Simulation summary

| formula | symmetry | case | method | remark | result |
|---|---|---|---|---|---|
| In2GaP2As | Imm2, #44 | (001) plane strained biaxially by +1.5%, remaining dimensions unchanged | DFT (PBE) | doubtful: the gap is so narrow that the bands may be crossed or inverted | calculated VBM–CBM gap 0.02 eV |
| WMo3S8 | Pmm2, #25 | [100], [010] shear strain component = +3.6% | GFN1-xTB (tight binding) | doubtful: it relaxed to a cell whose proportions differ from the given one's by over 8% | ΔE vs. the undeformed cell 0.555 meV per atom; shearing stress 0.261 GPa |